1. a (100) superlattice of rutile TiO2 and HfO2, 3 and 3 cation planes in turn, stress-free, space group P2, the ideal rutile cell's axes: PBEsol on r2SCAN+rVV10 geometries (remark: not checked against measurements) mean Ti Born charge Z* parallel to a 4.96 e, mean Born charge of titanium in the b direction 6.03 e, mean Born effective charge Z*_cc of Ti 6.24 e, mean Hf Born charge Z* parallel to a 6.36 e, mean Born charge of hafnium in the b direction 5.48 e, mean Born effective charge Z*_cc of Hf 6.22 e
2. InGaZnO4 with an amorphous structure, In atom (bonded to 5 O; 3.24 Å from the defect) at interstitial H (charge -1; as a hydroxyl; nearest metals Zn at 2.4 Å, In at 2.6 Å, In at 2.6 Å, Zn at 2.8 Å and In at 3.2 Å): r2SCAN meta-GGA (remark: not checked against measurements; a learned potential made the glass; it may ionize in a larger cell; metals trap two of the electrons, and in HSE06 such forms are almost never as stable as charge +1; includes a lasting rearrangement of the glass; without the cell's charged background, about 0.2 eV higher per unit of positive charge; with the core hole its sign may differ) initial-state In 1s core-level binding energy shift relative to the In average in the defect-free film -0.33 eV, initial-state In 1s core-level shift (CLS) from the same atom's binding energy in the pristine structure -0.20 eV
3. amorphous SiO2 film surface with an areal OH density of 4.1/nm², methoxo(methyl)bis(methylcyclopentadienyl)hafnium adsorbed on a full inhibitor layer of acetic acid (bound by AcOH + OH* → C2H3O2* + H2O; 3.4 per nm²), less one molecule per cell,, 1.45 nm² surface unit cell: transition-state theory on HSE06-D3(BJ)//r2SCAN+rVV10 (remark: not checked against measurements; one patch of a glass that a learned potential made; the slab has a lower form; with estimated vibrations) k_B T² d ln k_des/dT for molecular desorption at 250 °C 1.00 eV, 150 °C rate constant for desorption as the intact molecule, as log10(k/s⁻¹) 6.8, 250 °C rate constant for desorption as the intact molecule, as log10(k/s⁻¹) 9.1, 350 °C rate constant for desorption as the intact molecule, as log10(k/s⁻¹) 10.7
4. an O vacancy in amorphous In-Ga-Zn oxide (In:Ga:Zn = 1:4:1): HSE06 (relaxed in HSE06) (remark: a learned potential made the glass; not checked against measurements; the RPA puts such levels lower in energy; some of its traps are shallow in r2SCAN, and may ionise in a larger cell) SD of the (+2/0) CTL over sites 0.36 eV, σ of ε(+2/0) over sites, after any downhill hop at each charge 0.35 eV, site-to-site standard deviation of the ε(+2/0) charge-transition level, both charge states at the same site 0.36 eV
5. gaseous Rh(MeCp)(C2H4)2, name: bis(ethylene)(methylcyclopentadienyl)rhodium: ωB97M-V//ωB97X-D3(BJ) (remark: not checked against measurements) vertical ionization energy 7.28 eV, adiabatic ionisation potential (AIP) 6.66 eV
6. a-SiCN:H (39 at.% H, Si36N22C28H54), one H2 molecule, lowest-energy site in one cell, centered 2.61 Å from the nearest atom of the pristine glass, shortest H–H contact 2.62 Å: rev-vdW-DF2 on r2SCAN+rVV10 geometries (remark: not checked against measurements; the glass is a bond-switching model) solution energy E_sol (gas-phase reference, negative = bound) -0.13 eV
7. B3 AlSb, Mo interstitial (Mo_{i}): HSE06 hybrid DFT (remark: a lower state may be missing; this method missed its lab check on levels) zero-phonon line (ZPL) for electron capture at q = +1 1.23 eV, reorganization energy for electron capture by the q = +1 defect 0.13 eV, mean phonon energy E_ph for capture of an electron by the +1 charge state 31 meV, S (Huang–Rhys, lower bound) for e⁻ capture at q = +1 4.4, classical NMP barrier (e⁻ capture, initial charge state +1) 2.22 eV, luminescence peak if a centre of charge +1 captures an electron radiatively 1.09 eV
8. surface reaction CH3NC(CH3)NCH2_ads → CH3CNCH3_ads + CH2N_ads at the Al-terminated (001) surface of θ-CuAl2: r2SCAN+rVV10//rev-vdW-DF2 (remark: the same calculation in rev-vdW-DF2 missed its lab check) intrinsic activation energy of the surface step, from the adsorbed reactant 1.10 eV, transition-state energy referenced to the vapour-phase reactant -2.71 eV
9. HfO2 [No. 29], oxygen–hafnium divacancy (V_{O}–V_{Hf}), ground-state structure at each charge state q: HSE06 hybrid DFT (remark: the supercell may bias an open shell's anisotropy; a doubtful electronic state; not checked against measurements) ΔE^f (q = -3, E_F = E_v, hydrostatic, ΔV/V_0 = -1.5%) 136 meV, ΔE^f (q = -3, E_F = E_v, hydrostatic, ΔV/V_0 = +1.5%) -146 meV, change in defect formation energy at -2% biaxial strain in the (001) plane for charge state -3, with the Fermi level at the VBM -45 meV, change in defect formation energy at +2% biaxial strain in the (001) plane for charge state -3, with the Fermi level at the VBM -202 meV, formation energy change ΔE_form at the VBM for defect charge -3 (uniaxial stress ∥ [100], -1% strain) -43 meV, formation energy change ΔE_form at the VBM for defect charge -3 (uniaxial stress ∥ [100], +1% strain) 26 meV
10. production of NH2⁻ plus SnF2 by dissociative attachment of a free electron to vapor-phase SnF2(NH2): r2SCAN-D4//ωB97X-D3(BJ) (remark: not checked against measurements) 0 K thermochemical threshold energy 0.59 eV
11. diamond-cubic Ge, Ru interstitial migration, path: the lowest for long-range travel, charge 0: HSE06 hybrid DFT (remark: the same calculation in r2SCAN missed its lab check) lowest principal component of the activation elastic dipole tensor, transition state minus the orientation average of the ground state (positive if the crystal expands) 1.6 eV, ΔP_2 (ΔP_1 ≤ ΔP_2 ≤ ΔP_3), principal values of the saddle-point elastic dipole minus the orientation-averaged ground-state dipole, positive = expansive 3.0 eV, maximum eigenvalue of the elastic dipole difference P_saddle − ⟨P_gs⟩, with ⟨ ⟩ the average over orientations (positive = expansive) 5.7 eV
12. amorphous Si3N4 film surface with NH2 and NH site densities of 4.3 and 4.3 nm⁻², respectively, reaction N-H* + Ru(tmm)(CO)3 → N-Ru(CO)3(tmm·H)* (Ru(tmm)(CO)3 = tricarbonyl(trimethylenemethane)ruthenium) at a full inhibitor layer of 1,2,4-triazole (bound by triazole + NH2* → C2H2N3* + NH3; 3.4 per nm²), less one molecule per cell,, A = 1.16 nm², P = 10 Pa: transition-state theory on ωB97M-V//r2SCAN+rVV10 (remark: not checked against measurements; its edge-sharing tetrahedra may be unusually reactive; one patch of a glass that a learned potential made; the slab has a lower form; with estimated vibrations) common logarithm of the forward reaction rate coefficient (per second, from the adsorbed state) at 250 °C -5.6
13. perovskite-phase LaAlO3, (001) film at +3% biaxial strain, space group Imma, pseudocubic axes a ≤ b, single domain at 0 K and fixed strain: GGA-PBEsol (remark: not checked against measurements) avg. static dielectric constant κ 33.1, out-of-plane static dielectric constant 24.3, ε_s along a 37.5, static κ along the b axis 37.5, zero-frequency relative permittivity for E ∥ c 24.3
14. a 5-layer stack of BN in Ab Ca Bc Ca Ac stacking, sites lettered from the bottom, anions in capitals: r2SCAN+rVV10 (remark: not checked against measurements) avg. ESP at layer 2 atoms minus avg. ESP at layer 1 atoms (bottom-up numbering) -93.9 mV, net electron transfer from layer 1 to the overlying layer 2 2.94 ×10¹² cm⁻², avg. ESP at layer 3 atoms minus avg. ESP at layer 2 atoms (bottom-up numbering) -118.7 mV, net electron transfer from layer 2 to the overlying layer 3 3.24 ×10¹² cm⁻², avg. ESP at layer 4 atoms minus avg. ESP at layer 3 atoms (bottom-up numbering) 117.8 mV, net electron transfer from layer 3 to the overlying layer 4 -3.27 ×10¹² cm⁻²
15. Ga:HfO2 in the non-polar Pbcn phase, with Ga on 18.8% of cation sites and compensating V_O on 4.69% of O sites, 0 GPa, Hf26Ga6O61 quasirandom supercell, single configuration: r2SCAN+rVV10 (remark: not checked against measurements) smallest pseudocubic lattice constant 4.863 Å, intermediate edge length of the pseudocubic cell 5.156 Å, max(a_pc, b_pc, c_pc) 5.653 Å
16. GaAs(111)B-2×2 free of foreign adsorbates, neutral Si atom on Ga's site, surface cell area 1.66 nm²: r2SCAN+rVV10 (remark: its electronic state is in doubt) average Si–host bond length for Si in the second atomic layer 2.37 Å